Computed values

## orthorhombic AlHoB4 [Pbam]
r2SCAN meta-GGA results
remark: 4f moments left out
net moment: 0.00 μB per atom

## rhombohedral Pb2Er3Dy3B2 [R-3m], (11-20) slab
r2SCAN meta-GGA results
work function: 2.53 eV

## orthorhombic MgBaLiNaP2 [Pmc21]
r2SCAN meta-GGA results
density: 3.08 g/cm³
energy above competing phases: 19 meV/atom
cohesive energy: 3.13 eV/atom

## orthorhombic sodium azide [Pnnm]
r2SCAN meta-GGA results
energy of formation: -0.12 eV per atom
observed: NaN3 (R-3m): formation enthalpy = 0.05506 eV/atom (298 K)

## trigonal SnInYTe3 [P3m1]
r2SCAN+rVV10 results
shear modulus: 21 GPa
Young's modulus: 53 GPa

## GeBr2 [R-3m], (10-14) surface
r2SCAN+D4 results
ionization potential: 6.24 eV

## β-silver gallate
perturbation theory (r2SCAN) results
electronic permittivity, as AMSET was given it: 4.8

## hexagonal HfLiS2 [P63/mmc]
G0W0 from r2SCAN results
inelastic mean free path of electrons at 5 eV by G0W0: 0.6 nm
lifetime of holes at 2 eV by G0W0: 13.4 fs
inelastic mean free path of holes at 2 eV by G0W0: 3.8 nm